formula; space group; theory; K 3p orbital occupancy per atom; DOS-weighted average of E − E_VBM over occupied K 3p states [eV]; Mn 3d orbital occupancy per atom; DOS-weighted average of E − E_VBM over occupied Mn 3d states [eV]; O 2p orbital occupancy per atom; DOS-weighted average of E − E_VBM over occupied O 2p states [eV]
KMnF4·H2O; C2/c, no. 15; r²SCAN+U; 6.0; -11.54; 4.8; -3.65; 5.0; -4.57